Simulation summary

Task: estimate the LAK ΔSCF on r²SCAN geometries result for an Al atom (bonded to 5 O at 1.78 to 1.95 Å; 3.3 Å into the amorphous Al2O3 from the electrode's outer plane) in a stack of amorphous Al2O3 layer between (001)-oriented TaN electrodes with an additional 4.8 oxygen atoms per square nanometre (remark: atoms' shifts narrowly missed their lab check; one small model of the interface; the stack has a lower, rebuilt form; the oxide's binding energies are probably too high).
Answer: EB(Al 2p) relative to EF, calibrated to one measured peak 75.28 eV

Q: What does RPBE//r²SCAN+rVV10 give for the reaction Al* + F* + Hhfac(g) → Al(hfac)* + HF(g) at a top Al atom (originally bonded to 2 O and 2 F) on am-Al2O3 with 7.2 F per nm² of surface (1.11 nm² supercell) (remark: not checked against measurements; one patch of a glass that a learned potential made; the surface is metastable, as it has a lower form)?
A: The energy of reaction for ligand uptake is 0.30 eV.

Q: What does r²SCAN with HSE06 band edges give for a tungsten atom occupying a tantalum lattice site in B-Ta2O5 (C2/c) (remark: such peaks were too low in GaN)?
A: The PL peak position for radiative hole capture by the 0 charge state is 2.82 eV.

Q: What does r²SCAN+rVV10 give for Ge-substituted Pca2₁ ZrO2, 3.12% of cation sites (stress-free, one Zr31GeO64 SQS, homogeneous ferroelectric reversal along the tetragonal-mediated path)?
A: The transition-state volume per cation is 33.99 Å^3 and the calculated E_gap (at the transition state) is 4.60 eV.

Task: estimate the r²SCAN+rVV10//rev-vdW-DF2 result for the decomposition of surface-bound O2 to 2 surface-bound oxygen atoms on Rh(111) already carrying 6.0 O per nm² (supercell area of 1.01 nm²) (remark: the same calculation in rev-vdW-DF2 missed its lab check on clean surfaces' barriers; any barrier to entering the layer is left out; the slab's lower magnetic state isn't used).
Answer: ETS relative to the gas-phase reactant -0.83 eV

Q: What does r²SCAN give for substitutional Ti on the Cu sublattice at the Σ5 (310)/[001] STGB in θ-CuAl2 (solute on the Cu site 1.2 Å away from the interface plane, boundary area of 0.91 nm² per solute atom) (remark: not checked against measurements; the solute has traded sites with a host atom; the solute relaxes over 1 Å off that site)?
A: The energy change on moving the solute from a substitutional site in bulk CuAl2 to the segregation site is -0.70 eV.

Q: What does ωB97M-V//ωB97X-D3(BJ) give for the gas-phase dissociation MoCl(NCMe)⁻ → Mo(NCMe) + Cl⁻ (NCMe: acetonitrile) (remark: not checked against measurements; spin-contaminated)?
A: The fragmentation energy at 0 K is 1.69 eV.

Task: estimate the ωB97M(2)//PBE0-D3(BJ) result for the gas-phase reaction BH2N(C(CH3)(NCH3))(CH3) → CH3NC(CH3)NCH2 + BH3 (remark: not checked against measurements).
Answer: enthalpy change for the reaction at 298 K 264.7 kJ mol⁻¹